{"formula": "amorphous InGaZnO4 (a-InGaZnO4)", "case": "O atom (neighbours Ga at 1.97 Å (which has 5 O), Zn at 2.11 Å (5 O), In at 2.16 Å (5 O), In at 2.33 Å (4 O); 3.54 Å from the defect) at an O vacancy (charge 0; the missing O was bonded to 2 In, 1 Ga and 1 Zn; nearest metals In at 1.9 Å, Zn at 2.0 Å, Ga at 2.0 Å, In at 2.1 Å and Zn at 3.3 Å)", "xc": "r²SCAN with a full core hole", "remark": "such values missed their lab check; a learned potential made the glass", "chemical shift of the O K absorption edge onset vs. the same atom with the defect absent [eV]": -0.10, "O K-edge absorption centroid shift relative to the same atom without the defect [eV]": -0.14}